Compound & Space group & observed & Functional & Result \\
\hline
Ta3N4 & #38 & - & r2SCAN & net magnetic moment 0.00 μB per atom \\
Fe6Al2C & #225 & - & PBEsol & shear modulus 49 GPa; Young's modulus 136 GPa \\
Ga2Ge7 & #164 & - & r2SCAN & net magnetic moment 0.00 μB per atom \\
syngenite (K2Ca(SO4)2·H2O) & - & formation enthalpy -3177 kJ/mol for K2Ca(SO4)2(H2O) (monoclinic) & r²SCAN+rVV10 & formation energy -2.04 eV per atom \\